First-principles data

CaLaPd4Sn2 (P-6m2) by r2SCAN meta-GGA => minimum palladium–tin bond distance d_min 2.73 Å, minimum calcium–palladium bond distance d_min 2.97 Å, minimum lanthanum–palladium bond distance d_min 3.03 Å
Cu2AgAu (Fm-3m) by r2SCAN meta-GGA => minimum copper–silver bond distance d_min 2.66 Å, minimum copper–gold bond distance d_min 2.66 Å
AgInTeS (Cc) by r2SCAN+rVV10 => elastic stiffness C46 -1.1 GPa
K2LaBiO4 (P2/m) by r2SCAN meta-GGA => calculated spin-orbit-corrected direct band-gap energy 2.31 eV
K2CuCr2O8·2H2O (P-1) by r2SCAN meta-GGA => total magnetic moment per atom 0.00 μB/atom
URh5Zn2 (I4/mmm) by r2SCAN meta-GGA => D(E_F) with spin-orbit interaction 0.51 per eV per atom
Na2Cr2TiSe6 (C2/m) by r2SCAN meta-GGA => Θ_CW 98 K
FeSb4O12 (P1) by r2SCAN+U => electron DOS effective mass 15 m₀, N_c at 300 K 1.4e+21 cm^-3, ΔE to next CB (same spin) 1.41 eV, hole eff. mass 11 m₀, m*_DOS,h 8.8 m₀, effective DOS N_v (T = 300 K) 6.5e+20 cm^-3
TlPbO2Br (P21/m) by r2SCAN+rVV10 shifted to the HSE06 gap => calculated onset energy in excess of the band gap E_g 0.11 eV, direct absorption onset at α = 10 μm⁻¹ 2.96 eV, direct-transition absorption coefficient α(589 nm) 0.86 per μm, ideal solar conversion efficiency of a 0.5 micron thick PV cell without phonon-assisted absorption 19.1 %
K3TaPo3Se (R3m) by r2SCAN+rVV10 => average Bader volume of K 23.7 Å3, average Bader volume of Ta 19.4 Å3, average Bader volume of Po 57.3 Å3, average Bader volume of Se 44.0 Å3
Rb2NpPuSe4 (P2/m) by r2SCAN+rVV10 => m_e* along b 3.4 m₀, electron mass in a direction 8° away from the perpendicular to the b–c plane 44 m₀
Ca7MnN6 (Pbcn) by r2SCAN meta-GGA => average Bader volume of Ca 13.3 Å3, average Bader volume of Mn 8.9 Å3, average Bader volume of N 19.1 Å3
NaMgMnCl6 (C2/c) by r2SCAN+U => minimum manganese–chlorine bond distance d_min 2.33 Å, minimum magnesium–chlorine bond distance d_min 2.41 Å, minimum sodium–chlorine bond distance d_min 2.72 Å
B32 NaTl by r2SCAN meta-GGA => volume-normalized absorption cross section of a small nanosphere in water (400–700 nm) 13 μm²/μm³, volume-normalized absorption cross section of a small nanosphere in water (700–1350 nm) 3.5 μm²/μm³
EuNi2Cu3 (P6/mmm) by r2SCAN meta-GGA => volume-normalized absorption cross section of a small nanosphere in water (400–700 nm) 18 μm²/μm³, volume-normalized absorption cross section of a small nanosphere in water (700–1350 nm) 5.0 μm²/μm³
K2NiP2O6 (R-3m) by r2SCAN+U => electron DOS effective mass 26 m₀, N_c at 300 K 3.3e+21 cm^-3, ΔE to next CB (same spin) 0.00 eV, hole eff. mass 2.4 m₀, m*_DOS,h 9.5 m₀, effective DOS N_v (T = 300 K) 7.3e+20 cm^-3